## gaseous Mo(CO)2(NH3), name: amminedicarbonylmolybdenum
PBE0-D3(BJ)//ωB97X-D3(BJ) results
remark: a ground state's spin is unsure
ΔE_elec(triplet − singlet): 0.00 eV

## initial complex formed between AlH(CH3)2 and N2H4 in the gas phase before protolytic cleavage to AlH(NH2NH)(CH3) and CH4, spin-zero state
ωB97X-D3(BJ) results
relative entropy at 298 K and 1 bar (vs. separated reactants): -161.2 J/(mol K)
total Hirshfeld charge of the reactant 1 fragment: -0.29 e

## nitrogen-on-oxygen substitutional defect in amorphous indium-gallium-zinc oxide (In:Ga:Zn molar ratio of 2:3:1), 4-fold O site, pre-defect distances 1.95/2.12 Å to Ga and 2.13/2.30 Å to In
DFT-HSE06 results
remark: a learned potential made the glass; not checked against measurements, and a related check on crystals missed; the RPA puts such levels lower in energy; one site in one model
transition level ε(+/-) measured down from the CBM: 0.98 eV

## Al3Sc intermetallic in #221, ordered fcc (L1_2), tensile axis ∥ [111], σij = 0 except for the axial component
DFT-r2SCAN results
[1-10] lateral strain at a longitudinal tensile strain of 1%: -0.1 %
[1-10] lateral strain at a longitudinal tensile strain of 2.5%: -0.4 %
[1-10] lateral strain at a longitudinal tensile strain of 5%: -0.7 %
[1-10] lateral strain at a longitudinal tensile strain of 7.5%: -0.9 %
[1-10] lateral strain at a longitudinal tensile strain of 10%: -1.1 %
[1-10] lateral strain at a longitudinal tensile strain of 12.5%: -1.2 %

## gaseous MnCp(CO)3
PBE0-D3(BJ) results
electric dipole moment: 3.45 D
HOMO eigenvalue: -6.88 eV
computed frontier orbital energy gap: 6.36 eV
zero-point energy (ZPE): 295.2 kJ/mol
standard entropy S° at 298 K: 439 J/(mol K)
harmonic frequency of the strongest IR band: 2064 1/cm

## rock salt AlN with Sc on 66.7% of the cation sites, stress-free, one quasi-random Sc32Al16N48 cell
r2SCAN+rVV10 results
effective coordination of Al atoms: 5.9
average bond distance of Al to its bonded neighbors: 2.120 Å
effective coordination of Sc atoms: 5.9
average bond distance of Sc to its bonded neighbors: 2.203 Å
effective coordination of N atoms: 5.9
average bond distance of N to its bonded neighbors: 2.172 Å

## O_i in a-In-Ga-Zn-O (In:Ga:Zn = 1:1:2), site with a peroxo group for q = 0, binding Ga (1.96 Å) and Zn (2.06 Å) through one O, Ga (1.88 Å) and Zn (1.93 Å) through the other
DFT-HSE06 results
remark: a learned potential made the glass; not checked against measurements, and a related check on crystals missed; a single hole may be bound too weakly; one site in one model
transition level ε(0/-) measured down from the CBM: 1.22 eV
transition level ε(-/2-) measured down from the CBM: 1.58 eV
acceptor ionization energy (0/-): 1.21 eV
transition level ε(-/2-) measured from the VBM: 0.85 eV

## vacuum-separated Hf0.5Zr0.5O2 (101) slab containing 5 cation planes and constructed from the tetragonal structure (space group P42/nmc), indexed using lattice parameters 3.6, 3.6 and 5.2 Å, Hf planes alternating with Zr planes, 4 O-to-NH exchange(s) per 45 Å² on each of the two surfaces
r2SCAN+rVV10 results
remark: not checked against measurements; sensitive to the arrangement of H; the k-mesh can miss a band edge
electron affinity χ referenced to the bulk CBM on the side with the higher vacuum level: 1.20 eV
electron affinity measured from the bulk EC to the lower of the two surface vacuum levels: 1.14 eV